Within DFT-HSE06, substitutional nitrogen (N_O) near the interface in an amorphous Al₂O₃-on-InGa₃Zn₂O₈ stack, both layers amorphous (at a depth of 6.3 Å in amorphous InGa₃Zn₂O₈ from interface 1, with 1 Ga, 2 In and 1 Zn nearest neighbors) (remark: one site in one model; a metastable level; the glass itself may hold the carrier; this method missed its lab check) is found to have a transition level above valence band of amorphous InGa3Zn2O8 (0/-1) of 1.99 eV, a transition level below conduction band of amorphous InGa3Zn2O8 (0/-1) of 0.87 eV, a transition level above valence band of amorphous Al2O3 (0/-1) of 1.77 eV and a transition level below conduction band of amorphous Al2O3 (0/-1) of 3.67 eV.

Within DFT-HSE06, near-interfacial V_O defect with one S atom added, a-HfO₂ on a-InGa₃Zn₂O₈ (at a depth of 0.2 Å in amorphous HfO₂ from interface 1) (remark: one site in one model; one charge is only metastable; the glass itself may hold the carrier; the passivant doesn't stay bonded at the defect; includes a wider rearrangement of the stack; an unsure charge correction; this method missed its lab check) is found to have a transition level above valence band of amorphous InGa3Zn2O8 (+6/+5) of 3.29 eV.